{"compound": "Ac4N2Te3", "space_group": "C2/m", "method": "r2SCAN", "polycrystalline transverse sound velocity [km/s]": 1.656, "θD from elastic constants [K]": 172.5}
{"compound": "Li2PbSb2Sr", "space_group": "P-3m1", "method": "PBEsol", "polycrystalline transverse sound velocity [km/s]": 2.155, "θD from elastic constants [K]": 240.0}
{"compound": "Co2MoW5", "space_group": "P-4m2", "method": "SevenNet-0 (machine-learned potential)", "polycrystalline transverse sound velocity [km/s]": 2.292, "θD from elastic constants [K]": 313.5}
{"compound": "Al2InP3", "space_group": "Pmn21", "method": "PBEsol", "polycrystalline transverse sound velocity [km/s]": 3.518, "θD from elastic constants [K]": 416.7}
{"compound": "Ag2Co3Ru3", "space_group": "P3m1", "method": "PBEsol", "remark": "not the ground state", "polycrystalline transverse sound velocity [km/s]": 2.830, "θD from elastic constants [K]": 400.2}
{"compound": "CdMg3Ti8", "space_group": "C2/m", "method": "PET-MAD-S 1.6 (machine-learned potential)", "polycrystalline transverse sound velocity [km/s]": 2.841, "θD from elastic constants [K]": 357.1}
{"compound": "Al2As5GaIn2", "space_group": "I-4m2", "method": "PBEsol", "polycrystalline transverse sound velocity [km/s]": 2.640, "θD from elastic constants [K]": 299.9}
{"compound": "CoFeSiSn3", "space_group": "C2", "method": "PET-OMat-S (machine-learned potential)", "polycrystalline transverse sound velocity [km/s]": 2.631, "θD from elastic constants [K]": 338.6}
{"compound": "AgAuS4", "space_group": "P2/c", "method": "r2SCAN", "polycrystalline transverse sound velocity [km/s]": 1.829, "θD from elastic constants [K]": 221.1}
{"compound": "Co6Pd3Rh", "space_group": "Amm2", "method": "PET-OMat-S (machine-learned potential)", "polycrystalline transverse sound velocity [km/s]": 2.843, "θD from elastic constants [K]": 405.7}
{"compound": "SSb4Se3Te4", "space_group": "P1", "method": "PBEsol", "polycrystalline transverse sound velocity [km/s]": 1.368, "θD from elastic constants [K]": 147.8}
{"compound": "HgLiRbTe2", "space_group": "Cmme", "method": "PBEsol", "polycrystalline transverse sound velocity [km/s]": 1.050, "θD from elastic constants [K]": 109.0}